Simulation summary

NiTeSe [#8] / r2SCAN+rVV10 / d_NN(Ni–Se) 2.41 Å / d_NN(Ni–Te) 2.52 Å
CsLaZn2Cl8 [#148] / r2SCAN+rVV10 / d_NN(Zn–Cl) 2.18 Å / d_NN(La–Cl) 2.80 Å / d_NN(Cs–Cl) 3.68 Å
K2LaCeS4 [#10] / r2SCAN+rVV10 / d_NN(Ce–S) 2.88 Å / d_NN(La–S) 2.90 Å / d_NN(K–S) 3.21 Å
HfCu4Sn [#216] / DFT-r2SCAN / nearest-neighbour spacing d(Cu–Cu) 2.48 Å / d_NN(Cu–Sn) 2.92 Å / d_NN(Hf–Cu) 2.92 Å
HfTiAuN [Cmcm] / DFT-r2SCAN / d_NN(Ti–N) 2.09 Å / d_NN(Hf–N) 2.19 Å / nearest-neighbour spacing d(Au–Au) 2.74 Å
K3NaMgCl6 [#167] / r2SCAN+rVV10 / d_NN(Mg–Cl) 2.51 Å / d_NN(Na–Cl) 2.80 Å / d_NN(K–Cl) 3.15 Å
GdAuSnTe3 [#63] / r2SCAN+rVV10 / d_NN(Au–Te) 2.77 Å / d_NN(Gd–Te) 3.12 Å / d_NN(Sn–Te) 3.20 Å
CaMg3In4 [#123] / DFT-r2SCAN / d_NN(Mg–In) 3.07 Å / d_NN(Ca–In) 3.24 Å
La2Zn2O5 [#62] / DFT-r2SCAN / d_NN(Zn–O) 1.93 Å / d_NN(La–O) 2.38 Å
BaMg2AgGe [I4mm] / DFT-r2SCAN / d_NN(Ag–Ge) 2.76 Å / d_NN(Mg–Ge) 2.78 Å / d_NN(Ba–Ge) 3.51 Å
BaAs2S4 [#14] / r2SCAN+rVV10 / d_NN(As–S) 2.21 Å / d_NN(Ba–S) 3.10 Å
MgAl5 [P-6m2] / DFT-r2SCAN / nearest-neighbour spacing d(Al–Al) 2.82 Å / nearest-neighbour spacing d(Mg–Mg) 2.89 Å
Li4CuO3 [#9] / DFT-r2SCAN / d_NN(Cu–O) 1.82 Å / d_NN(Li–O) 1.88 Å
Er2Fe2Si2C [#12] / DFT-r2SCAN / d_NN(Fe–C) 1.79 Å / d_NN(Fe–Si) 2.28 Å / d_NN(Er–C) 2.54 Å
λ-PrBO3 / DFT-r2SCAN / d_NN(B–O) 1.37 Å / d_NN(Pr–O) 2.43 Å
SrMgRh2Ge2 [#99] / DFT-r2SCAN / d_NN(Rh–Ge) 2.46 Å / d_NN(Mg–Rh) 2.84 Å / d_NN(Sr–Ge) 3.20 Å